First-principles data

Q: What does r2SCAN give for LaMn2Si2C (P4/mmm) (AFM, alternating (001) planes) (remark: doubtful: it includes the strain energy of another functional's geometry)?
A: The energy relative to the ferromagnetic start is -14.20 meV per Mn atom.

Q: What does LAK give for Na2MnTeO6 (R3) (non-spin-polarized) (remark: doubtful: it includes the strain energy of another functional's geometry)?
A: The energy relative to the ferromagnetic start is 2817 meV per Mn atom.

Q: What does PBEsol give for Mn2HfTeO8 (Cmmm) (AFM, alternating (001) planes) (remark: doubtful)?
A: The energy relative to the ferromagnetic start is 100.7 meV per Mn atom.

Task: estimate the r2SCAN result for Mn2Sn (P-62m) (AFM, alternating (0001) planes) (remark: doubtful: it includes the strain energy of another functional's geometry).
Answer: energy relative to the ferromagnetic start 37.81 meV per Mn atom

Q: What does r2SCAN give for MnPd11 (Immm) (non-spin-polarized) (remark: doubtful: it includes the strain energy of another functional's geometry)?
A: The energy relative to the ferromagnetic start is 2846 meV per Mn atom.

Q: What does HSE06 give for La2MnPt3As4 (P-4m2) (spins alternating (110) planes) (remark: doubtful: it includes the strain energy of another functional's geometry)?
A: The energy relative to the ferromagnetic start is 36.97 meV per Mn atom.

Task: estimate the LDA result for MnZnS2 (P3m1) (spins alternating (0001) planes) (remark: doubtful: it includes the strain energy of another functional's geometry).
Answer: energy relative to the ferromagnetic start -27.78 meV per Mn atom

Task: estimate the TM result for MnO4 (P2/m) (AFM, alternating (001) planes) (remark: doubtful: it includes the strain energy of another functional's geometry).
Answer: energy relative to the ferromagnetic start 266.8 meV per Mn atom

Task: estimate the WC result for Mn4HgGaC2 (P-6m2) (no spin) (remark: doubtful: it includes the strain energy of another functional's geometry).
Answer: energy relative to the ferromagnetic start 172.2 meV per Mn atom

Q: What does r2SCAN give for Ba3Mn2S6 (I4/mmm) (AFM, alternating (110) planes) (remark: doubtful: it includes the strain energy of another functional's geometry)?
A: The energy relative to the ferromagnetic start is 244.8 meV per Mn atom.

Q: What does HSE06 give for ZnMn2SnO6 (R3) (spins alternating (0001) planes) (remark: doubtful: it includes the strain energy of another functional's geometry)?
A: The energy relative to the ferromagnetic start is -6.54 meV per Mn atom.

Q: What does AM05 give for Mn4GaC2As (P-6m2) (non-spin-polarized) (remark: doubtful: it includes the strain energy of another functional's geometry)?
A: The energy relative to the ferromagnetic start is 105.5 meV per Mn atom.